Ag3Cu2La6Zn (space group I4mm) by DFT (r2SCAN) => formation energy per atom -0.2 eV/atom
Se5Ti (space group Cmcm) by MACE-MPA-0 (machine-learned potential) (remark: doubtful: it includes the strain energy of another functional's geometry) => formation energy per atom -0.5 eV/atom
C10H6Cl2CuI4N2 (space group P-1) by r²SCAN+D3(BJ) => formation energy per atom -0.1 eV/atom
Ba2Fe4P3Sb (space group Amm2) by DFT (PBE) => formation energy per atom -0.7 eV/atom
F6LiTiTl (space group P312) by DFT (PBEsol) => formation energy per atom -3.0 eV/atom
In3Pt7 (space group C2/m) by r²SCAN-L (remark: doubtful: it includes the strain energy of another functional's geometry) => formation energy per atom -0.4 eV/atom
Au4S6SeTe (space group P1) by DFT (r2SCAN) => formation energy per atom 0.0 eV/atom
Cu2Fe5V (space group I4/mmm) by DFT (r2SCAN) (remark: doubtful: it includes the strain energy of another functional's geometry) => formation energy per atom 0.1 eV/atom